## clean GaN(101̄0) under −3.0% biaxial strain, neutral O atom on N's site, surface cell area 1.24 nm²
RPBE//r2SCAN+rVV10 results
remark: r2SCAN+rVV10 missed its lab check; the dopant has lost some of that site's bonds; the reference has a trapped carrier, so it depends on that one's depth
segregation energy, 6th atomic layer → 3rd atomic layer (negative = favourable): -0.64 eV